According to DFT-HSE06, Ag2ZnAsS4 in I-42m (on the lattice of Cu2ZnAsS4) has a DOS within ~0.2 eV of EF of 0.248 states/eV per atom.
At the SevenNet-0 (machine-learned potential) level, F6GeHTl in #1 shows a polycrystalline shear modulus in the Voigt-Reuss-Hill approximation of 3.73 GPa, a Young's modulus (Voigt–Reuss–Hill average) of 10.03 GPa, a Poisson's ratio νH in the Hill approximation of 0.345, a longitudinal sound speed in the polycrystalline material of 1.912 km/s, a transverse acoustic velocity vT in polycrystalline form of 0.931 km/s and a θD from elastic constants of 121.5 K.